Calculations on CeNi2Si2 in I4/mmm with r²SCAN yield a DOS at the Fermi level of 0.74 per eV per atom. With r²SCAN, we obtain for FrPtTl in C2/m a DOS at the Fermi level of 0.48 per eV per atom.